Task: estimate the AFQMC on cohesion (with the RPA's size correction) result for CaAl2O4 (P21/m).
Answer: AFQMC cohesive energy 6.21 eV atom⁻¹ and ratio of the correlation contribution to the total cohesive energy 30 %

Q: What does HSE06 give for Mn<sub>3</sub>Ga<sub>2</sub>O<sub>8</sub> (C2/m)?
A: The calculated band gap is 2.25 eV.

Task: estimate the r2SCAN result for CrMnSb<sub>2</sub> (P-3m1).
Answer: magnetic moment per atom 1.76 Bohr magnetons per atom

Q: What does r2SCAN give for MgAuGa (P-62m)?
A: The mass per unit volume is 9.11 g/cc, the formation energy with respect to competing phases is -34 meV/atom, the cohesive energy is 3.11 eV atom⁻¹ and the N(E<sub>F</sub>) is 0.27 per eV per atom.

Q: What does r2SCAN+U give for SrBiFeTiO6 (Pc)?
A: The mass per unit volume is 6.73 g/cc and the formation energy with respect to competing phases is 20 meV/atom.

Q: What does r2SCAN give for strontium lutetium oxide (SrLu<sub>2</sub>O<sub>4</sub>) (Pnma)?
A: The modulus of elasticity in shear is 78 GPa and the Young's modulus is 195.7 GPa.

Task: estimate the HSE06 result for Li<sub>4</sub>InF<sub>7</sub> (P-1).
Answer: calculated smallest valence-to-conduction band separation at the same k-point 7.63 eV and calculated E<sub>g</sub> (with SOC) 7.57 eV

Q: What does diffusion Monte Carlo on cohesion (with LDA's fixed nodes, against r2SCAN) give for Li<sub>2</sub>BaSiS<sub>4</sub> (I-42m)?
A: The DMC correction to the cohesive energy is 0.05 eV atom⁻¹.

Q: What does r2SCAN give for Mn<sub>2</sub>Fe<sub>3</sub>Al (Cmmm)?
A: The mass per unit volume is 6.73 g/cc, the formation energy with respect to competing phases is 55 meV/atom, the cohesive energy is 4.08 eV atom⁻¹ and the N(E<sub>F</sub>) is 0.36 per eV per atom.

Q: What does r2SCAN give for CoNi<sub>2</sub>Sn<sub>4</sub> (C2/m)?
A: The mass per unit volume is 8.76 g/cc, the formation energy with respect to competing phases is 47 meV/atom, the cohesive energy is 3.94 eV atom⁻¹ and the N(E<sub>F</sub>) is 0.50 per eV per atom.

Q: What does r2SCAN give for CsCl-type TiOs?
A: The bulk elastic modulus is 264 GPa.

Task: estimate the G0W0 from r2SCAN (with r2SCAN's spin-orbit coupling added) result for HgZn2Te3 (Cc).
Answer: calculated min. direct gap (G0W0, incl. SOC) 1.28 eV and calculated G0W0+SOC direct–fundamental gap difference 0.00 eV

Task: estimate the r2SCAN result for TiMoB2 (Pmc21).
Answer: modulus of elasticity in shear 224 GPa and Young's modulus 528 GPa

Task: estimate the r2SCANh result for CaMgTe2 (R-3m).
Answer: magnetic moment per atom 0.00 Bohr magnetons per atom

Q: What does r2SCAN give for CaMnBi<sub>2</sub> (P4/nmm)?
A: The mass per unit volume is 7.52 g/cc, the formation energy with respect to competing phases is -14 meV/atom, the cohesive energy is 2.98 eV atom⁻¹ and the N(E<sub>F</sub>) is 0.24 per eV per atom.

Q: What does r2SCAN+rVV10 give for ordered Cd<sub>0.5</sub>Zn<sub>0.5</sub>Te (001) (P-4m2)?
A: The surface energy σ is 0.47 J/m2.